{"formula": "lutetium oxyfluoride(0001) surface", "sg": "R-3m", "xc": "r2SCAN+rVV10", "ionization energy [eV]": 7.21}
{"formula": "Li2Ce4N4S3(0001) surface", "sg": "R3m", "xc": "r2SCAN+rVV10", "ionization energy [eV]": 3.92}
{"formula": "CdBr(001) surface", "sg": "I4/mmm", "xc": "r2SCAN+rVV10", "ionization energy [eV]": 6.32}
{"formula": "lutetium oxysulfide(10-10) surface", "sg": "P6_3/mmc", "xc": "DFT-r2SCAN", "ionization energy [eV]": 5.91}
{"formula": "BaIn2Te4(100) surface", "sg": "P4/nbm", "xc": "r2SCAN+rVV10", "ionization energy [eV]": 5.69}
{"formula": "Li7O2I3(001) surface", "sg": "I4/mmm", "xc": "r2SCAN+D4", "ionization energy [eV]": 6.10}
{"formula": "α-potassium bifluoride(112) surface", "sg": "I4/mcm", "xc": "r2SCAN+rVV10", "ionization energy [eV]": 7.79}
{"formula": "CdZnSe2(001) surface", "sg": "P-4m2", "xc": "r2SCAN+rVV10", "ionization energy [eV]": 6.22}
{"formula": "RbYS2(10-12) surface", "sg": "P-3m1", "xc": "r2SCAN+rVV10", "ionization energy [eV]": 4.51}
{"formula": "HgZr2TiS6(0001) surface", "sg": "P-3m1", "xc": "DFT-r2SCAN", "ionization energy [eV]": 5.98}
{"formula": "CsPdPtS3", "sg": "C2/m", "case": "(001) surface", "xc": "r2SCAN+rVV10", "ionization energy [eV]": 3.22}
{"formula": "rhombohedral lanthanum oxyfluoride(0001) surface", "xc": "r2SCAN+rVV10", "ionization energy [eV]": 6.01}
{"formula": "Ac2PoO2(103) surface", "sg": "I4/mmm", "xc": "r2SCAN+rVV10", "ionization energy [eV]": 3.37}
{"formula": "Mg2PoTe", "sg": "R-3m", "case": "(10-14) surface", "xc": "r2SCAN+rVV10", "ionization energy [eV]": 4.84}
{"formula": "YCuSe2(001) surface", "sg": "P2/m", "xc": "r2SCAN+rVV10", "ionization energy [eV]": 5.29}
{"formula": "MgBe2O3(010) surface", "sg": "Cmc2_1", "xc": "DFT-r2SCAN", "ionization energy [eV]": 6.57}
{"formula": "LiTaN2", "sg": "I41/amd", "case": "(101) surface", "xc": "DFT-r2SCAN", "ionization energy [eV]": 4.91}
{"formula": "vacancy-ordered double perovskite potassium hexachloropalladate(IV)", "case": "(111) face", "xc": "r2SCAN+rVV10", "ionization energy [eV]": 7.10}
{"formula": "WSiO5(0001) surface", "sg": "P321", "xc": "r2SCAN+rVV10", "ionization energy [eV]": 8.93}
{"formula": "Li3OI(010) surface", "sg": "Cmcm", "xc": "r2SCAN+D4", "ionization energy [eV]": 6.17}
{"formula": "MgCd2I6(0001) surface", "sg": "P-31m", "xc": "r2SCAN+rVV10", "ionization energy [eV]": 6.66}
{"formula": "cesium nitrite(010) surface", "sg": "P2_1/c", "xc": "r2SCAN+rVV10", "ionization energy [eV]": 4.79}
{"formula": "tantalum oxynitride(110) surface", "sg": "P2_13", "xc": "DFT-r2SCAN", "ionization energy [eV]": 6.50}
{"formula": "HgCr2O7(001) surface", "sg": "C2", "case": "without spin polarization", "xc": "r2SCAN+rVV10", "ionization energy [eV]": 7.65}